Compound; Case; Method; Remark; Harmonic O-H stretching frequency [cm⁻¹]; O–H bond distance [Å]; q_Bader(H) [e]
H at an interstitial site of a-InGaSnZnO (In:Ga:Sn:Zn = 2:1:1:2); defect charge -1, OH group bound through O to Sn, Zn and In at 2.08, 2.08 and 2.43 Å, respectively, next-nearest O at 1.58 Å from H; DFT-r2SCAN; "a learned potential made the glass; this method's wavenumbers just missed their lab check"; 2689; 1.017; 0.61
interstitial H in amorphous In-Sn-Zn oxide (In:Sn:Zn = 1:1:1); charge -1, as a hydroxyl whose O is bonded to Sn at 2.15 Å, Sn at 2.31 Å, Sn at 2.33 Å, with the next O 1.48 Å from H; DFT-r2SCAN; "a learned potential made the glass; this method's wavenumbers just missed their lab check"; 2194; 1.047; 0.63
a-In-Sn-O (In:Sn = 5:1) containing an H_i defect; -1 charge state, OH with O bonded to In×2 (2.21/2.24 Å), d(H···O) = 1.83 Å to the next O; DFT-r2SCAN; "a learned potential made the glass; this method's wavenumbers just missed their lab check"; 3366; 0.983; 0.59
interstitial H in amorphous In-Ge oxide (In:Ge = 5:1); charge +1, as a hydroxyl whose O is bonded to In at 2.14 Å, In at 2.14 Å, In at 2.42 Å, with the next O 1.55 Å from H; DFT-r2SCAN; "a learned potential made the glass; this method's wavenumbers just missed their lab check"; 3090; 0.993; 0.62
a-Sn-Zn-O (Sn:Zn = 1:2) containing an H_i defect; -1 charge state, OH with O bonded to Zn×2 (1.92/1.97 Å), d(H···O) = 1.52 Å to the next O; DFT-r2SCAN; "a learned potential made the glass; this method's wavenumbers just missed their lab check"; 2456; 1.032; 0.62
interstitial H in amorphous In-W-Zn oxide (In:W:Zn = 3:1:2); charge +1, as a hydroxyl whose O is bonded to Zn at 1.92 Å, Zn at 2.08 Å, Zn at 2.12 Å, with the next O 1.54 Å from H; DFT-r2SCAN; "a learned potential made the glass; this method's wavenumbers just missed their lab check"; 2772; 1.011; 0.63
interstitial H in amorphous In-Si-Zn oxide (In:Si:Zn = 3:1:2); charge -1, as a hydroxyl whose O is bonded to In at 2.12 Å, In at 2.13 Å, with the next O 2.3 Å from H; DFT-r2SCAN; "a learned potential made the glass; this method's wavenumbers just missed their lab check"; 3713; 0.968; 0.57
H interstitial in 1:2:4 (Al:Sn:Zn) amorphous Al-Sn-Zn oxide; -1 charge state, OH with O bonded to Zn×2 (1.93/1.95 Å), d(H···O) = 2.23 Å to the next O; DFT-r2SCAN; "a learned potential made the glass; this method's wavenumbers just missed their lab check"; 3709; 0.967; 0.57
a-In-W-O (In:W = 5:1) containing an H_i defect; in charge state +1, bonded as H–O(In)3 with O–In distances 2.22, 2.28, 2.38 Å, next O 2.23 Å from H; DFT-r2SCAN; "a learned potential made the glass; this method's wavenumbers just missed their lab check"; 3654; 0.972; 0.60
a-In-La-O (In:La = 5:1) containing an H_i defect; charge +1, as a hydroxyl whose O is bonded to In at 2.15 Å, In at 2.34 Å, La at 2.80 Å, La at 2.94 Å, with the next O 1.64 Å from H; DFT-r2SCAN; "a learned potential made the glass; this method's wavenumbers just missed their lab check"; 2991; 1.002; 0.61
interstitial H in amorphous In-Mg oxide (In:Mg = 5:1); charge +1, as a hydroxyl whose O is bonded to In at 2.22 Å, In at 2.23 Å, In at 2.33 Å, with the next O 1.56 Å from H; DFT-r2SCAN; "a learned potential made the glass; this method's wavenumbers just missed their lab check"; 2646; 1.019; 0.62
interstitial H in amorphous In-W oxide (In:W = 14:1); charge -1, as a hydroxyl whose O is bonded to In at 2.14 Å, In at 2.20 Å, In at 2.43 Å, with the next O 2.07 Å from H; DFT-r2SCAN; "a learned potential made the glass; this method's wavenumbers just missed their lab check"; 3664; 0.968; 0.59